DFT results

ferroelectric o-phase (Pca21) Hf0.5Zr0.5O2 (001) layer between two grounded Ti-terminated TiN (111) contacts, 8 cation planes thick, ordered alloy, rock-salt TiN strained to fit the film, abrupt single-domain model, polarization counted from cubic fluorite, with Y in place of all the outermost cations and 1/2 O removed for each outermost cation at its top interface, polarized away from the top interface, at the interface that the polarization points toward | r2SCAN+rVV10 (remark: not checked against measurements; the film became distorted at an interface; the film reconstructed here) | areal density of O(film)–Ti(electrode) contacts 22.7 per nm² | min. contact length (film O to electrode Ti) 2.08 Å | average O(film)–Ti(electrode) contact distance 2.18 Å | areal density of Hf(film)–Ti(electrode) contacts 12.6 per nm² | min. contact length (film Hf to electrode Ti) 2.87 Å | average Hf(film)–Ti(electrode) contact distance 3.28 Å